Calculated properties

With LAK ΔSCF on r²SCAN geometries, we obtain for a Ga atom (neighbours O at 1.93, 1.97, 1.98 and 2.00 Å; H at 1.62 Å; nearest metal Ga at 2.99 Å; 1.62 Å from the defect) at an O vacancy with one H 3.2 Å away (charge -1; as H on metal; the missing O was bonded to 3 Ga; the metals nearest to the vacant site are Ga at 1.6 Å, In at 1.8 Å, Ga at 2.1 Å, Ga at 3.1 Å and Ga at 3.4 Å) in amorphous oxide of In and Ga in the atomic ratio 1:5 (remark: not checked against measurements; a learned potential made the glass; metals trap two of the electrons, and in HSE06 such forms are almost never as stable as charge +1; without the cell's charged background, about 0.2 eV higher per unit of positive charge) a ΔEB(Ga 2p) with respect to the pristine-film Ga average of 0.16 eV.

Calculations on the nearest metal to an H on metal at an O vacancy holding one H (charge -1; with two electrons trapped on metals) in a-InGaZnO4 cooled at a rate of 3 × 10¹² K/s with r²SCAN ΔSCF (remark: not checked against measurements; a learned potential made the glass; without the cell's charged background, about 0.2 eV higher per unit of positive charge; most sites may ionize in a larger cell; some sites include a lasting rearrangement of the glass; most sites are probably less stable than at charge +1) yield a Ga 2p binding energy minus its mean value in the defect-free film (averaged over 7 Ga sites) of -0.19 eV, a Ga 2p BE shift vs. the defect-free film's Ga mean (lowest of 7 Ga sites) of -0.63 eV and a Ga 2p core-level shift (CLS) from the mean Ga 2p BE of the defect-free film, maximum across the 7 sites that are Ga of 0.16 eV.

With r²SCAN ΔSCF on HSE06 geometries, we obtain for a Ga atom (bonded to 2 N at 1.89 to 1.95 Å and 2 O at 1.96 to 2.00 Å; 2.0 Å from the defect's centre; 0.8 Å into the GaN from the interface at the Ga face (0001) of GaN) at an N vacancy (charge +1; 1.3 Å into the GaN from the interface at the Ga face (0001) of GaN) in a stack of SiO2 on the polar faces of GaN (remark: atoms' shifts narrowly missed their lab check; one small model of the interface; atoms move off their sites) an EB(Ga 2p, with defect) − EB(Ga 2p, same atom without defect) of 0.78 eV.

With PBEsol ΔSCF on HSE06 geometries, we obtain for a Ga atom (bonded to 1 H at 1.69 Å and 3 O at 1.79 to 1.85 Å; bonded to the added H; 1.0 Å into the amorphous In3GaZn2O8 from the interface) at an O vacancy with added 2 H (charge +2; 0.4 Å into the amorphous In3GaZn2O8 from the interface) in a stack of amorphous In3GaZn2O8 capped with amorphous HfO2 (remark: atoms' shifts narrowly missed their lab check; one small model of the interface) an EB(Ga 2p, with defect) − EB(Ga 2p, same atom without defect) of 0.85 eV, an initial-state Ga 2p binding energy shift relative to the same atom in the defect-free structure of 1.12 eV and a final-state term of ΔEB(Ga 2p) relative to the same atom in the defect-free model of -0.27 eV.

Calculations on a Ga atom (with a share of the trapped electrons; neighbours O at 1.86, 1.90 and 1.91 Å; nearest metal Zn at 2.40 Å; 1.45 Å from the defect) at an O vacancy (charge 0; the missing O was bonded to 1 Ga and 3 Zn; nearest metals Ga at 1.4 Å, Zn at 1.7 Å, Zn at 2.0 Å, Zn at 2.3 Å and Zn at 3.4 Å) in amorphous oxide of Ga and Zn in the atomic ratio 1:5 with LAK ΔSCF on r²SCAN geometries (remark: not checked against measurements; a learned potential made the glass) yield a ΔEB(Ga 2p) with respect to the pristine-film Ga average of -0.61 eV.

Calculations on the Ga–Ge complex (Ga_Al–Ge_Al) in wurtzite AlN (P63mc, No. 186) (charge -1, atom: Ga with 4 N at 1.94 to 1.96 Å, part of the defect) with PBEsol ΔSCF on r²SCAN geometries (remark: such values missed their lab check, which had only other elements) yield a Ga 2p core-level binding energy shift relative to substitutional Ga on the Al site in charge state 0 of -0.35 eV.

With HSE06 ΔSCF on r²SCAN geometries, we obtain for a Ga atom (neighbours O at 1.81, 1.82 and 1.93 Å; H at 1.65 Å; nearest metal Zn at 3.00 Å; 1.65 Å from the defect) at an O vacancy holding two H (charge +2; as one H on metal and a hydroxyl; the missing O was bonded to 1 Ga and 2 Zn; nearest metals Ga at 1.7 Å, Zn at 2.1 Å, Zn at 2.1 Å, Zn at 2.9 Å and Zn at 3.8 Å) in amorphous Ga-Zn oxide (Ga:Zn = 1:1) (remark: not checked against measurements; a learned potential made the glass; without the cell's charged background, about 0.2 eV higher per unit of positive charge) a ΔEB(Ga 2p) with respect to the pristine-film Ga average of 0.63 eV.

With LAK ΔSCF on r²SCAN geometries, we obtain for a Ga atom (with a share of the trapped electrons; neighbours O at 1.91, 1.92 and 1.94 Å; nearest metal In at 2.69 Å; 1.72 Å from the defect) at an O vacancy holding one H (charge -1; as H on metal; the missing O was bonded to 3 In and 1 Ga; nearest metals In at 1.6 Å, Ga at 1.7 Å, In at 2.4 Å, In at 2.4 Å and Ga at 3.6 Å) in amorphous oxide of In and Ga in the atomic ratio 1:1 (remark: not checked against measurements; a learned potential made the glass; metals trap two of the electrons, and in HSE06 such forms are almost never as stable as charge +1; without the cell's charged background, about 0.2 eV higher per unit of positive charge) a ΔEB(Ga 2p) with respect to the pristine-film Ga average of 0.16 eV.

Calculations on the Ca–Ga complex (Ca_Ga–Ga_i) in wurtzite GaN (charge +2, atom: Ga with 4 N at 1.85 to 2.10 Å, 1 Ca at 2.51 Å and 3 Ga at 2.57 to 2.67 Å, part of the defect) with HSE06 ΔSCF on r²SCAN geometries (remark: such values missed their lab check, which had only other elements) yield a Ga 2p core-level shift relative to the perfect crystal of 1.77 eV.

Calculations on a Ga atom (with a share of the trapped electrons; neighbours O at 1.87, 1.93, 1.98 and 2.24 Å; nearest metal In at 2.58 Å; 1.64 Å from the defect) at an O vacancy (charge 0; the missing O was bonded to 1 In, 2 Ga and 1 Zn; nearest metals In at 1.6 Å, Ga at 1.6 Å, Ga at 2.7 Å, Zn at 3.1 Å and Ga at 3.2 Å) in a-InGaZnO (In:Ga:Zn = 3:2:1) with HSE06 ΔSCF on r²SCAN geometries (remark: not checked against measurements; a learned potential made the glass; the structure isn't a minimum in HSE06) yield a ΔEB(Ga 2p) with respect to the pristine-film Ga average of -0.73 eV.

Calculations on a metal with a share of the trapped electrons at an O vacancy holding one H (charge -1; with two electrons trapped on metals) in amorphous Ga2O3 with r²SCAN ΔSCF (remark: not checked against measurements; a learned potential made the glass; without the cell's charged background, about 0.2 eV higher per unit of positive charge; some sites aren't minima in HSE06; some sites include a lasting rearrangement of the glass) yield a Ga 2p core-level shift (CLS) averaged over the 8 sites with 4 O as bonded neighbours and referenced to the mean Ga binding energy in the defect-free film of -0.62 eV.

Calculations on gallium-site technetium in cubic gallium monophosphide (charge 0, atom: Ga with 4 P at 2.36 to 2.38 Å, 3.9 Å from the defect) with HSE06 ΔSCF on r²SCAN geometries (remark: such values missed their lab check, which had only other elements; one k-point can split like atoms by about 0.3 eV) yield a Ga 2p core-level shift relative to the perfect crystal of -0.09 eV.

Calculations on a Ga atom (neighbours O at 1.81, 1.82 and 1.93 Å; H at 1.60 Å; nearest metal Ga at 3.05 Å; 1.6 Å from the defect) at an O vacancy holding one H (charge +1; as H on metal; the missing O was bonded to 1 In, 1 Ga and 1 Zn; nearest metals Ga at 1.7 Å, In at 2.3 Å, Zn at 2.4 Å, In at 3.3 Å and Zn at 3.3 Å) in a-InGaZnO (In:Ga:Zn = 2:1:2) with HSE06 ΔSCF on r²SCAN geometries (remark: not checked against measurements; a learned potential made the glass; without the cell's charged background, about 0.2 eV higher per unit of positive charge) yield a ΔEB(Ga 2p) with respect to the pristine-film Ga average of 0.39 eV.

With LAK ΔSCF on r²SCAN geometries, we obtain for a Ga atom (with a share of the trapped electrons; neighbours O at 1.87, 1.94 and 1.95 Å; nearest metal Ga at 2.46 Å; 1.35 Å from the defect) at an O vacancy (charge 0; the missing O was bonded to 3 Ga; nearest metals Ga at 1.4 Å, Ga at 1.7 Å, Ga at 2.0 Å, Ga at 3.3 Å and Ga at 3.7 Å) in a-InGaZnO (In:Ga:Zn = 1:4:1) (remark: not checked against measurements; a learned potential made the glass; includes a lasting rearrangement of the glass) a ΔEB(Ga 2p) with respect to the pristine-film Ga average of -0.11 eV.

Calculations on a Ga atom (with a share of the trapped electrons; neighbours O at 1.84, 1.98 and 1.98 Å; nearest metal Ga at 2.48 Å; 1.42 Å from the defect) at an O vacancy with one H 2.1 Å away (charge -1; as H on metal; the missing O was bonded to 2 Ga and 1 Zn; the metals nearest to the vacant site are Ga at 1.4 Å, Ga at 1.4 Å, Zn at 2.1 Å, In at 3.1 Å and Zn at 3.1 Å) in a-InGaZnO (In:Ga:Zn = 1:1:2) with LAK ΔSCF on r²SCAN geometries (remark: not checked against measurements; a learned potential made the glass; metals trap two of the electrons, and in HSE06 such forms are almost never as stable as charge +1; without the cell's charged background, about 0.2 eV higher per unit of positive charge) yield a ΔEB(Ga 2p) with respect to the pristine-film Ga average of -0.23 eV.

With HSE06 ΔSCF on r²SCAN geometries, we obtain for a Ga atom (with a share of the trapped electrons; neighbours O at 1.88, 1.88 and 1.93 Å; nearest metal Zn at 2.52 Å; 1.69 Å from the defect) at an O vacancy holding one H (charge -1; as H on metal; the missing O was bonded to 1 Ga and 3 Zn; nearest metals Zn at 1.5 Å, Ga at 1.7 Å, Zn at 2.0 Å, Zn at 2.3 Å and Ga at 3.4 Å) in a-InGaZnO (In:Ga:Zn = 1:3:6) (remark: not checked against measurements; a learned potential made the glass; metals trap two of the electrons, and in HSE06 such forms are almost never as stable as charge +1; without the cell's charged background, about 0.2 eV higher per unit of positive charge) a ΔEB(Ga 2p) with respect to the pristine-film Ga average of -0.67 eV.

Calculations on the Ga–W complex (Ga_Hf–W_Hf) in HfZrO4 (Pc, No. 7) (polar orthorhombic phase, Hf and Zr in alternate (001) planes, charge +1, atom: Ga with 6 O at 1.94 to 2.26 Å, part of the defect) with PBEsol ΔSCF on r²SCAN geometries (remark: such values missed their lab check, which had only other elements) yield a Ga 2p core-level binding energy shift relative to substitutional Ga on the Hf site in charge state -1 of 0.15 eV.

With LAK ΔSCF on r²SCAN geometries, we obtain for a Ga atom (neighbours O at 1.89, 1.92, 1.96 and 2.01 Å; H at 1.67 Å; nearest metal In at 3.13 Å; 1.67 Å from the defect) at interstitial H (charge -1; as H on metal; nearest metals Ga at 1.7 Å, In at 1.9 Å, Ga at 2.8 Å, Ga at 3.0 Å and Ga at 3.0 Å) in a-InGaZnO (In:Ga:Zn = 2:3:1) (remark: not checked against measurements; a learned potential made the glass; usually not the lowest form at this charge; without the cell's charged background, about 0.2 eV higher per unit of positive charge) a ΔEB(Ga 2p) with respect to the pristine-film Ga average of 0.07 eV.

With LAK ΔSCF on r²SCAN geometries, we obtain for a Ga atom (with a share of the trapped electrons; neighbours O at 1.84, 1.84 and 1.87 Å; nearest metal Ga at 2.40 Å; 1.68 Å from the defect) at an O vacancy (charge 0; the missing O was bonded to 2 Ga and 1 Zn; nearest metals Ga at 1.6 Å, Ga at 1.7 Å, Zn at 2.6 Å, Ga at 3.0 Å and Ga at 3.3 Å) in amorphous oxide of Ga and Zn in the atomic ratio 5:1 (remark: not checked against measurements; a learned potential made the glass) a ΔEB(Ga 2p) with respect to the pristine-film Ga average of -0.71 eV.

Calculations on the Ga–vacancy complex (Ga_Sb–V_Sb) in zinc-blende GaSb (charge -1, atom: Ga with 4 Ga at 2.41 to 2.47 Å, part of the defect) with PBEsol ΔSCF on r²SCAN geometries (remark: such values missed their lab check, which had only other elements; one k-point can split like atoms by about 0.3 eV) yield a Ga 2p core-level shift relative to the perfect crystal of -1.16 eV.

Calculations on a Ga atom (neighbours O at 1.83, 1.90 and 1.92 Å; H at 1.59 Å; nearest metal In at 3.18 Å; 1.59 Å from the defect) at an O vacancy holding two H (charge +2; as one H on metal and a hydroxyl; the missing O was bonded to 1 In and 2 Ga; nearest metals Ga at 2.0 Å, Ga at 2.1 Å, In at 2.4 Å, In at 3.0 Å and Ga at 3.7 Å) in amorphous oxide of In and Ga in the atomic ratio 2:1 with LAK ΔSCF on r²SCAN geometries (remark: not checked against measurements; a learned potential made the glass; without the cell's charged background, about 0.2 eV higher per unit of positive charge) yield a ΔEB(Ga 2p) with respect to the pristine-film Ga average of 0.25 eV.

Calculations on a Ga atom (with a share of the trapped electrons; neighbours O at 1.94, 1.94 and 2.23 Å; H at 1.76 Å; nearest metal Ga at 2.50 Å; 1.74 Å from the defect) at an O vacancy with one H 3.0 Å away (charge -1; as H on metal; the missing O was bonded to 2 Ga and 2 Zn; the metals nearest to the vacant site are Ga at 1.1 Å, Ga at 1.7 Å, Zn at 2.5 Å, Ga at 3.2 Å and Zn at 3.4 Å) in amorphous oxide of Ga and Zn in the atomic ratio 2:1 with r²SCAN ΔSCF (remark: not checked against measurements; a learned potential made the glass; metals trap two of the electrons; includes a lasting rearrangement of the glass; without the cell's charged background, about 0.2 eV higher per unit of positive charge) yield a ΔEB(Ga 2p) with respect to the pristine-film Ga average of -0.44 eV.

With PBEsol ΔSCF on HSE06 geometries, we obtain for a Ga atom (bonded to 5 O at 1.80 to 2.19 Å; 4.1 Å from the defect's centre; 0.9 Å into the amorphous InGaZnO4 from the interface) at C on O's site with added H (charge +7; 4.5 Å into the amorphous InGaZnO4 from the interface) in a stack of amorphous SiO2 on amorphous InGaZnO4 (remark: atoms' shifts narrowly missed their lab check; one small model of the interface; includes a wider rearrangement of the stack; an unsure alignment; atoms move off their sites) a Ga 2p core-level shift with respect to the mean binding energy in the interior of a-InGaZnO4 without the defect of 1.44 eV, an initial-state component of the Ga 2p binding-energy shift, referenced to the average peak position inside the pristine a-InGaZnO4 of 1.23 eV and a Ga 2p CLS, screening part (ref. mean line inside defect-free a-InGaZnO4) of 0.21 eV.

Calculations on a Ga atom (bonded to 4 N at 1.93 to 1.96 Å; 2.4 Å from the defect's centre; 3.5 Å into the GaN from the interface at the Ga face (0001) of GaN) at interstitial H (charge +1; 5.0 Å into the GaN from the interface at the Ga face (0001) of GaN) in a stack of Al0.25Ga0.75N grown pseudomorphically on GaN(0001) with HSE06 ΔSCF (remark: atoms' shifts narrowly missed their lab check; one small model of the interface; the alloy is an ordered stand-in) yield an EB(Ga 2p, with defect) − EB(Ga 2p, same atom without defect) of 0.42 eV.

Calculations on antisite In on the As sublattice (In_As) in CuAu-I ordered InGaAs2 (P-4m2, No. 115) (In and Ga in alternate (001) planes (the real alloy is mostly random), charge +2, atom: Ga with 3 As at 2.43 to 2.49 Å and 1 In at 2.57 Å, 2.6 Å from the defect) with HSE06 ΔSCF on r²SCAN geometries (remark: such values missed their lab check, which had only other elements; the ground state's spin is unsure; one k-point can split like atoms by about 0.3 eV) yield a Ga 2p core-level shift relative to the perfect crystal of -0.05 eV.

Calculations on a Ga atom (neighbours O at 1.86, 1.87 and 1.89 Å; H at 1.53 Å; nearest metal Zn at 2.86 Å; 1.53 Å from the defect) at an O vacancy holding one H (charge -1; as H on metal; the missing O was bonded to 2 Ga and 1 Zn; nearest metals Ga at 1.6 Å, Zn at 1.7 Å, Ga at 1.9 Å, Ga at 2.9 Å and Zn at 3.4 Å) in a-InGaZnO (In:Ga:Zn = 1:3:2) with r²SCAN ΔSCF (remark: not checked against measurements; a learned potential made the glass; it may ionize in a larger cell; metals trap two of the electrons, and in HSE06 such forms are almost never as stable as charge +1; without the cell's charged background, about 0.2 eV higher per unit of positive charge) yield a ΔEB(Ga 2p) with respect to the pristine-film Ga average of -0.29 eV.

With HSE06 ΔSCF on r²SCAN geometries, we obtain for a Ga atom (with a share of the trapped electrons; neighbours O at 1.87, 1.89 and 1.91 Å; nearest metal Ga at 2.53 Å; 2.46 Å from the defect) at interstitial H (charge -1; as a hydroxyl; nearest metals Ga at 2.5 Å, Ga at 2.6 Å, In at 2.6 Å, Ga at 2.8 Å and In at 2.8 Å) in amorphous oxide of In and Ga in the atomic ratio 1:2 (remark: not checked against measurements; a learned potential made the glass; metals trap two of the electrons, and in HSE06 such forms are almost never as stable as charge +1; includes a lasting rearrangement of the glass; without the cell's charged background, about 0.2 eV higher per unit of positive charge) a ΔEB(Ga 2p) with respect to the pristine-film Ga average of -0.53 eV.

Calculations on a Ga atom (neighbours O at 1.84, 1.89, 1.93 and 2.20 Å; H at 1.63 Å; nearest metal Zn at 2.89 Å; 1.63 Å from the defect) at an O vacancy holding two H (charge 0; as two H on metals; the missing O was bonded to 2 In, 1 Ga and 1 Zn; nearest metals Zn at 2.1 Å, Ga at 2.1 Å, In at 2.2 Å, In at 2.3 Å and In at 3.4 Å) in a-InGaZnO (In:Ga:Zn = 5:1:3) with r²SCAN ΔSCF (remark: not checked against measurements; a learned potential made the glass) yield a ΔEB(Ga 2p) with respect to the pristine-film Ga average of -0.31 eV.

Calculations on the nearest metal to an H on metal at interstitial H (charge -1) in amorphous In-Ga-Zn oxide (In:Ga:Zn = 1:2:1) with HSE06 ΔSCF on r²SCAN geometries (remark: not checked against measurements; a learned potential made the glass; without the cell's charged background, about 0.2 eV higher per unit of positive charge; most sites include a lasting rearrangement of the glass; most sites probably have a lower form) yield a Ga 2p binding energy minus its mean value in the defect-free film (averaged over 15 Ga sites) of -0.33 eV, a Ga 2p BE shift vs. the defect-free film's Ga mean (lowest of 15 Ga sites) of -0.79 eV, a Ga 2p core-level shift (CLS) from the mean Ga 2p BE of the defect-free film, maximum across the 15 sites that are Ga of 0.25 eV, a ΔBE(Ga 2p) vs. the defect-free film's Ga mean, avg. of the 7 sites bonded to 3 O + 1 H of -0.34 eV, a ΔBE(Ga 2p) vs. the defect-free film's Ga mean, avg. of the 8 sites bonded to 4 O + 1 H of -0.33 eV and a Zn 2p binding energy minus its mean value in the defect-free film (averaged over 12 Zn sites) of -0.06 eV.

Calculations on Ga on Al's site next to Mg on Al's site in α-Al2O3 (R-3c) (charge -1, atom: Ga with 6 O at 1.87 to 2.10 Å, part of the defect) with PBEsol ΔSCF on r²SCAN geometries (remark: such values missed their lab check, which had only other elements) yield a Ga 2p core-level binding energy shift relative to substitutional Ga on the Al site in charge state 0 of -0.49 eV.

With HSE06 ΔSCF on r²SCAN geometries, we obtain for a Ga atom (with a share of the trapped electrons; neighbours O at 1.90, 1.91 and 1.96 Å; nearest metal In at 2.80 Å; 1.46 Å from the defect) at an O vacancy holding one H (charge -1; as H on metal; the missing O was bonded to 1 In, 1 Ga and 1 Zn; nearest metals Ga at 1.5 Å, In at 1.8 Å, Zn at 2.1 Å, In at 3.6 Å and In at 3.6 Å) in a-InGaZnO (In:Ga:Zn = 2:1:1) (remark: not checked against measurements; a learned potential made the glass; it may ionize in a larger cell; metals trap two of the electrons, and in HSE06 such forms are almost never as stable as charge +1; without the cell's charged background, about 0.2 eV higher per unit of positive charge) a ΔEB(Ga 2p) with respect to the pristine-film Ga average of -0.74 eV.

Calculations on a Ga atom (neighbours O at 1.80, 1.82, 1.82 and 1.92 Å; nearest metal In at 2.95 Å) in a-InGaZnO (In:Ga:Zn = 3:1:1) (no defects, quench #7) with LAK ΔSCF on r²SCAN geometries (remark: not checked against measurements; a learned potential made the glass) yield a ΔEB(Ga 2p) with respect to the pristine-film Ga average of 0.19 eV.